Calculated properties

Compound; Case; Theory; Remark; Result
a-SiO2 with an OH site density of 4.1 sites/nm²; "reaction O-H* + MoO2Cl2 → O-MoO2Cl* + HCl at a full inhibitor layer of benzotriazole (bound by benzotriazole + OH* → C6H4N3* + H2O; 2.1 per nm²), less one molecule per cell,, supercell area 1.45 nm², p_gas = 10 Pa"; transition-state theory on ωB97M-V//r2SCAN+rVV10; "not checked against measurements; one patch of a glass that a learned potential made; the reference layer relaxed to a lower form; the slab has a lower form; with estimated vibrations"; "log10 of the net rate per site in s⁻¹, ignoring competing reactions (250 °C) -3.5; log10 of the net rate per site in s⁻¹, ignoring competing reactions (400 °C) -2.9; log10 of the net rate per site in s⁻¹, ignoring competing reactions (550 °C) -2.4"
a-Al2O3 with an OH site density of 7.2 sites/nm²; "reaction O-[C3H9Si]* + MoCl5 → O-MoCl4* + [C3H9Si]Cl at a full inhibitor layer of (dimethylamino)trimethylsilane (bound by SiMe3(NMe2) + H* → SiC3H9* + C2H7N; 2.7 per nm²), less one molecule per cell,, supercell area 1.11 nm², p_gas = 10 Pa"; transition-state theory on optB88-vdW//r2SCAN+rVV10; "not checked against measurements; one patch of a glass that a learned potential made; the slab has a lower form; with estimated vibrations"; "log10 of the net rate per site in s⁻¹, ignoring competing reactions (250 °C) -2.2; log10 of the net rate per site in s⁻¹, ignoring competing reactions (400 °C) -0.1; log10 of the net rate per site in s⁻¹, ignoring competing reactions (550 °C) 0.0"
pristine W(110); "reaction Hf(NMe2)4 → C8H23HfN4* + H* (by C-H scission; Hf(NMe2)4 = tetrakis(dimethylamido)hafnium) at a full inhibitor layer of 2,2,6,6-tetramethyl-3,5-heptanedione (enol) (bound by Hthd → C11H19O2* + ½ H2; 1.3 per nm²), supercell area 1.48 nm², p_gas = 10 Pa"; transition-state theory on rev-vdW-DF2//r2SCAN+rVV10; "not checked against measurements; assumes that the H is carried off; other bonds change too; with estimated vibrations"; "log10 of the net rate per site in s⁻¹, ignoring competing reactions (150 °C) -9.5; log10 of the net rate per site in s⁻¹, ignoring competing reactions (250 °C) -9.0; log10 of the net rate per site in s⁻¹, ignoring competing reactions (350 °C) -8.6"
pristine Cu(111); "reaction SiH3(NiPr2) → SiH2(NiPr2)* + H* (SiH3(NiPr2) = (diisopropylamino)silane) at a full inhibitor layer of aniline (bound by aniline → C6H6N* + ½ H2; 5.4 per nm²), less one molecule per cell,, supercell area 1.48 nm², p_gas = 10 Pa"; transition-state theory on rev-vdW-DF2//r2SCAN+rVV10; "not checked against measurements; assumes that the H is carried off; from a constrained structure, not a true saddle; with estimated vibrations"; "log10 of the net rate per site in s⁻¹, ignoring competing reactions (150 °C) -25.2; log10 of the net rate per site in s⁻¹, ignoring competing reactions (250 °C) -20.6; log10 of the net rate per site in s⁻¹, ignoring competing reactions (350 °C) -17.5"
pristine Ru(0001); "reaction Al(iBu)3 → C12H26Al* + H* (by C-H scission; Al(iBu)3 = triisobutylaluminium), supercell area 1.57 nm², p_gas = 10 Pa"; transition-state theory on r2SCAN+rVV10; "this method missed its lab check on sticking probabilities; a lower path may exist; with estimated vibrations"; "log10 of the net rate per site in s⁻¹, ignoring competing reactions (150 °C) 4.3; log10 of the net rate per site in s⁻¹, ignoring competing reactions (250 °C) 4.2; log10 of the net rate per site in s⁻¹, ignoring competing reactions (350 °C) 4.2; log10 of the net rate per site in s⁻¹, ignoring competing reactions (450 °C) 4.1"
Cu2O(100) with 5.6 bridging OH per nm² (a model of copper's native oxide); reaction O-H* + MoO2Br2 → O-MoOBr2(OH)*, 1.43 nm² cell, gas at 10 Pa; transition-state theory on HSE06-D3(BJ)//r2SCAN+rVV10; "r2SCAN+rVV10 missed its lab check on sticking probabilities; an electron probably moves on adsorption; its electronic state is in doubt; the product can fall back, so it assumes a further step that takes 1 s; with estimated vibrations"; "log10 of the net rate per site in s⁻¹, ignoring competing reactions (150 °C) -2.1; log10 of the net rate per site in s⁻¹, ignoring competing reactions (250 °C) -0.6; log10 of the net rate per site in s⁻¹, ignoring competing reactions (350 °C) -0.6; log10 of the net rate per site in s⁻¹, ignoring competing reactions (450 °C) -1.4"
TiN (100), bare; "reaction Mo(NMe2)4 → C8H23MoN4* + H* (by C-H scission, on the surface's metal atoms; Mo(NMe2)4 = tetrakis(dimethylamido)molybdenum) at a full inhibitor layer of bis(dimethylamino)dimethylsilane (bound by SiMe2(NMe2)2 → SiC4H12N* + C2H6N*; 1.1 per nm²), less one molecule per cell,, supercell area 1.78 nm², p_gas = 10 Pa"; transition-state theory on rev-vdW-DF2//r2SCAN+rVV10; "not checked against measurements; with estimated vibrations"; "log10 of the net rate per site in s⁻¹, ignoring competing reactions (150 °C) -13.0; log10 of the net rate per site in s⁻¹, ignoring competing reactions (250 °C) -8.0; log10 of the net rate per site in s⁻¹, ignoring competing reactions (350 °C) -4.7"
hydroxylated (-111) surface of monoclinic ZrO2, with 4.5 bridging OH groups per nm²; "reaction C4H12NOSi* + H* → C4H13NOSi at a full inhibitor layer of bis(dimethylamino)dimethylsilane (bound by SiMe2(NMe2)2 + H* → SiC4H12N* + C2H7N; 2.3 per nm²), cell footprint 1.33 nm²"; transition-state theory on ωB97M-V//r2SCAN+rVV10; r2SCAN+rVV10 missed its lab check on layers' densities and losses; "log10 of the net rate per site in s⁻¹, ignoring competing reactions (150 °C) -10.6; log10 of the net rate per site in s⁻¹, ignoring competing reactions (250 °C) -4.6; log10 of the net rate per site in s⁻¹, ignoring competing reactions (350 °C) -0.6; log10 of the net rate per site in s⁻¹, ignoring competing reactions (450 °C) 2.3"
a-HfO2 with an OH site density of 6.7 sites/nm²; reaction WCl5 → WCl4* + Cl*, supercell area 1.19 nm², p_gas = 10 Pa; transition-state theory on HSE06-D3(BJ)//r2SCAN+rVV10; "r2SCAN+rVV10 missed its lab check on sticking probabilities; a higher saddle may lie on the way; includes a rearrangement of the surface; one patch of a glass that a learned potential made; other bonds change too; the product can fall back, so it assumes a further step that takes 1 s"; "log10 of the net rate per site in s⁻¹, ignoring competing reactions (150 °C) 4.1; log10 of the net rate per site in s⁻¹, ignoring competing reactions (250 °C) 4.1; log10 of the net rate per site in s⁻¹, ignoring competing reactions (350 °C) 4.0; log10 of the net rate per site in s⁻¹, ignoring competing reactions (450 °C) 3.9"
model Ru native oxide: disordered RuO2 overlayer on Ru(0001), 3.8 OH per nm²; "reaction BuPO3H2 → O2P(OH)Bu* + H* (by O-H scission; BuPO3H2 = butylphosphonic acid), supercell area 1.57 nm², p_gas = 10 Pa"; transition-state theory on optB88-vdW//r2SCAN+rVV10; "r2SCAN+rVV10 missed its lab check on sticking probabilities; a lower path may exist; a lower, reacted state exists; a structure isn't fully relaxed; its electronic state is in doubt; one patch of a glass that a learned potential made; the product can fall back, so it assumes a further step that takes 1 s"; "log10 of the net rate per site in s⁻¹, ignoring competing reactions (150 °C) -3.4; log10 of the net rate per site in s⁻¹, ignoring competing reactions (250 °C) -2.9; log10 of the net rate per site in s⁻¹, ignoring competing reactions (350 °C) -2.9; log10 of the net rate per site in s⁻¹, ignoring competing reactions (450 °C) -4.7"
a-Si3N4 with an areal density of 4.3 per nm² for NH2 and 4.3 per nm² for NH; "reaction RuO4 → RuO4* (in which the surface's Si-N bond parts) at a full inhibitor layer of butanoic acid (bound by nPrCOOH + NH2* → C4H7O2* + NH3; 4.3 per nm²), less one molecule per cell,, supercell area 1.16 nm², p_gas = 10 Pa"; transition-state theory on HSE06-D3(BJ)//r2SCAN+rVV10; "not checked against measurements; from a constrained structure, not a true saddle; its edge-sharing tetrahedra may be unusually reactive; its electronic state is in doubt; one patch of a glass that a learned potential made; other bonds change too; the final products' energy is unknown; the slab has a lower form; with estimated vibrations"; "log10 of the net rate per site in s⁻¹, ignoring competing reactions (150 °C) -36.4; log10 of the net rate per site in s⁻¹, ignoring competing reactions (250 °C) -29.3; log10 of the net rate per site in s⁻¹, ignoring competing reactions (350 °C) -24.4"
a-TiO2 with an OH site density of 4.1 sites/nm²; "reaction [C5H7O2]* + HfCl4 → Cl* + [C5H7O2]HfCl3* at a full inhibitor layer of acetylacetone (enol) (bound by Hacac + OH* → C5H7O2* + H2O; 2.0 per nm²), supercell area 1.46 nm², p_gas = 10 Pa"; transition-state theory on ωB97M-V//r2SCAN+rVV10; "not checked against measurements; a higher saddle may lie on the way; one patch of a glass that a learned potential made; the product can fall back, so it assumes a further step that takes 1 s; with estimated vibrations"; "log10 of the net rate per site in s⁻¹, ignoring competing reactions (150 °C) -10.3; log10 of the net rate per site in s⁻¹, ignoring competing reactions (250 °C) -8.3; log10 of the net rate per site in s⁻¹, ignoring competing reactions (350 °C) -7.0"
wurtzite CoO(0001) with 5.7 bridging OH per nm² (a model of cobalt's native oxide), carrying the product of MoCl5 → MoCl4* + Cl*; reaction MoCl4* + H2 → MoHCl3* + HCl, supercell area 1.40 nm², p_gas = 10 Pa; transition-state theory on rev-vdW-DF2//r2SCAN+rVV10; "not checked against measurements; a lower path may exist; a spin crossing wasn't calculated; other bonds change too; the precursor's own reaction is doubtful; this method nearly closes the oxide's gap"; "log10 of the net rate per site in s⁻¹, ignoring competing reactions (150 °C) -10.4; log10 of the net rate per site in s⁻¹, ignoring competing reactions (250 °C) -7.4; log10 of the net rate per site in s⁻¹, ignoring competing reactions (350 °C) -5.4; log10 of the net rate per site in s⁻¹, ignoring competing reactions (450 °C) -4.0"
pristine Co(0001); "reaction Ru(EtCp)2 → Ru(EtCp)* + EtCp* (Ru(EtCp)2 = bis(ethylcyclopentadienyl)ruthenium) at a full inhibitor layer of butanethiol (bound by BuSH → C4H9S* + ½ H2; 6.1 per nm²), supercell area 1.47 nm², p_gas = 10 Pa"; transition-state theory on rev-vdW-DF2//r2SCAN+rVV10; "not checked against measurements; a surface atom is drawn up, over an unknown barrier; from a constrained structure, not a true saddle; the final products' energy is unknown; the top may be a constrained point on the way into the layer; with estimated vibrations"; "log10 of the net rate per site in s⁻¹, ignoring competing reactions (150 °C) -54.1; log10 of the net rate per site in s⁻¹, ignoring competing reactions (250 °C) -44.0; log10 of the net rate per site in s⁻¹, ignoring competing reactions (350 °C) -37.1"
2×1-reconstructed Si(100) with both atoms of each dimer terminated by one H apiece; reaction Si-H* + HfCp2Cl2 → Si-Cl* + HfH(C5H5)2Cl (HfCp2Cl2 = dichlorobis(cyclopentadienyl)hafnium), supercell area 1.18 nm², p_gas = 10 Pa; transition-state theory on r2SCAN+rVV10; this method missed its lab check on sticking probabilities; "log10 of the net rate per site in s⁻¹, ignoring competing reactions (150 °C) -11.8; log10 of the net rate per site in s⁻¹, ignoring competing reactions (250 °C) -9.8; log10 of the net rate per site in s⁻¹, ignoring competing reactions (350 °C) -8.5; log10 of the net rate per site in s⁻¹, ignoring competing reactions (450 °C) -7.5"
a-Ta2O5 with an OH site density of 4.7 sites/nm²; reaction O-H* + Hf(OtBu)4 → O-Hf(OtBu)3* + tBuOH (Hf(OtBu)4 = tetrakis(tert-butoxo)hafnium), supercell area 1.27 nm², p_gas = 10 Pa; transition-state theory on rev-vdW-DF2//r2SCAN+rVV10; "this method missed its lab check on sticking probabilities; a higher saddle may lie on the way; a lower path may exist; crowded by its periodic images; one patch of a glass that a learned potential made; the slab has a lower form"; "log10 of the net rate per site in s⁻¹, ignoring competing reactions (150 °C) 4.1; log10 of the net rate per site in s⁻¹, ignoring competing reactions (250 °C) 4.0; log10 of the net rate per site in s⁻¹, ignoring competing reactions (350 °C) 4.0; log10 of the net rate per site in s⁻¹, ignoring competing reactions (450 °C) 4.0"